PET-MAD-S 1.6 (machine-learned potential) run on NaLi3Au4Br8 (sodium lithium gold bromide) [R-3m, No. 166], +2.4% biaxial strain in the (0001) plane, other dimensions held finished: energy relative to the unstrained cell = 2.671 meV/atom, mean in-plane stress, positive in tension = 0.606 GPa
PET-OMat-S (machine-learned potential) run on HfOS [P213], +1.5% uniaxial strain along [001] finished: energy relative to the unstrained cell = 1.518 meV/atom, uniaxial stress, positive in tension = 2.110 GPa
r²SCAN run on parawollastonite-type cadmium metasilicate, -2% uniaxial strain along [010] finished: energy relative to the unstrained cell = 2.774 meV/atom, uniaxial stress, positive in tension = -3.487 GPa
EAM (force field) run on ZrTa2Fe3 intermetallic [P4/mmm, No. 123], +2.4% biaxial strain in the (001) plane, other dimensions held finished: energy relative to the unstrained cell = 17.28 meV/atom, mean in-plane stress, positive in tension = 7.740 GPa
rev-vdW-DF2 run on Ba2TlPCl2 [P-6m2, No. 187], -1.5% uniaxial strain along [1-100] finished: energy relative to the unstrained cell = 0.759 meV/atom, uniaxial stress, positive in tension = -0.455 GPa
PET-OMat-S (machine-learned potential) run on Fe2Pt2Ni3 intermetallic [Cmmm, No. 65], +0.5% uniaxial strain along [100] finished: energy relative to the unstrained cell = 0.196 meV/atom, uniaxial stress, positive in tension = 1.065 GPa
MACE-MPA-0 (machine-learned potential) run on U2Co3Si (uranium cobalt silicide) [P63/mmc, No. 194], +1.2% biaxial strain in the (0001) plane finished: energy relative to the unstrained cell = 3.896 meV/atom, mean in-plane stress, positive in tension = 3.696 GPa
PET-OMat-S (machine-learned potential) run on Hf2Si [I4/mcm], +3% uniaxial strain along [100], other dimensions held finished: energy relative to the unstrained cell = 11.66 meV/atom, uniaxial stress, positive in tension = 6.619 GPa
PET-OMAD-S (machine-learned potential) run on scheelite-type barium tungstate [I41/a, No. 88], -1.2% uniaxial strain along [001] finished: energy relative to the unstrained cell = 0.434 meV/atom, uniaxial stress, positive in tension = -0.692 GPa
PET-OMat-S (machine-learned potential) run on Fe3Pd5 intermetallic [P4/mmm, No. 123], -1.6% uniaxial strain along [100] finished: energy relative to the unstrained cell = 4.654 meV/atom, uniaxial stress, positive in tension = -4.825 GPa
PET-MAD-S 1.6 (machine-learned potential) run on ZnS [P63mc], +2.25% uniaxial strain along [1-100] finished: energy relative to the unstrained cell = 2.832 meV/atom, uniaxial stress, positive in tension = 2.110 GPa
PBEsol run on Y2Ni4AlSi3 (yttrium nickel aluminum silicide) [P-4m2, No. 115], +0.8% biaxial strain in the (001) plane finished: energy relative to the unstrained cell = 0.991 meV/atom, mean in-plane stress, positive in tension = 1.447 GPa